At the a collision-limit estimate on PBE0-D3(BJ) level, the gas-phase reaction Ru(vtms)(CO)4 → Ru(vtms)(CO)3 + CO (vtms: vinyltrimethylsilane) (remark: not checked against measurements) shows an upper limit of log10 k∞ (k∞ in s⁻¹) at 200 °C of 3.0, an upper limit of log10 k∞ (k∞ in s⁻¹) at 300 °C of 5.5 and an upper limit of log10 k∞ (k∞ in s⁻¹) at 400 °C of 7.3.
According to a collision-limit estimate on ωB97M(2)//PBE0-D3(BJ), the gas-phase reaction AuCl(PEt3) → AuCl + PEt3 (remark: not checked against measurements) has an upper limit of log10 k∞ (k∞ in s⁻¹) at 200 °C of -15.8, an upper limit of log10 k∞ (k∞ in s⁻¹) at 300 °C of -9.8 and an upper limit of log10 k∞ (k∞ in s⁻¹) at 400 °C of -5.6.
At the a collision-limit estimate on ωB97M-V//PBE0-D3(BJ) level, the gas-phase reaction ZrCl3(hmds) → ZrCl3 + hmds (hmds: bis(trimethylsilyl)amido) (remark: not checked against measurements) shows an upper limit of log10 k∞ (k∞ in s⁻¹) at 200 °C of -28.9, an upper limit of log10 k∞ (k∞ in s⁻¹) at 300 °C of -20.2 and an upper limit of log10 k∞ (k∞ in s⁻¹) at 400 °C of -14.2.
According to a collision-limit estimate on ωB97M-V//PBE0-D3(BJ), the gas-phase reaction MgCl → Mg + Cl (remark: not checked against measurements) has an upper limit of log10 k∞ (k∞ in s⁻¹) at 200 °C of -18.9, an upper limit of log10 k∞ (k∞ in s⁻¹) at 300 °C of -13.1 and an upper limit of log10 k∞ (k∞ in s⁻¹) at 400 °C of -9.1.
According to a collision-limit estimate on r²SCAN-D4//PBE0-D3(BJ), the gas-phase reaction P(tBu)3 → P(tBu)2 + tBu (remark: not checked against measurements) has an upper limit of log10 k∞ (k∞ in s⁻¹) at 200 °C of 1.7, an upper limit of log10 k∞ (k∞ in s⁻¹) at 300 °C of 5.1 and an upper limit of log10 k∞ (k∞ in s⁻¹) at 400 °C of 7.6.
According to a collision-limit estimate on r²SCAN-D4//PBE0-D3(BJ), the gas-phase reaction SnH3(OiPr) → SnH3 + OiPr (remark: not checked against measurements) has an upper limit of log10 k∞ (k∞ in s⁻¹) at 200 °C of -15.3, an upper limit of log10 k∞ (k∞ in s⁻¹) at 300 °C of -9.4 and an upper limit of log10 k∞ (k∞ in s⁻¹) at 400 °C of -5.3.
At the a collision-limit estimate on ωB97M-V//PBE0-D3(BJ) level, the gas-phase reaction AlH2(OMe) → AlH(OMe) + H (remark: not checked against measurements) shows an upper limit of log10 k∞ (k∞ in s⁻¹) at 200 °C of -23.0, an upper limit of log10 k∞ (k∞ in s⁻¹) at 300 °C of -16.1 and an upper limit of log10 k∞ (k∞ in s⁻¹) at 400 °C of -11.2.
At the a collision-limit estimate on r²SCAN-D4//PBE0-D3(BJ) level, the gas-phase reaction TaF4I → TaF4 + I (remark: not checked against measurements) shows an upper limit of log10 k∞ (k∞ in s⁻¹) at 200 °C of -13.1, an upper limit of log10 k∞ (k∞ in s⁻¹) at 300 °C of -7.9 and an upper limit of log10 k∞ (k∞ in s⁻¹) at 400 °C of -4.3.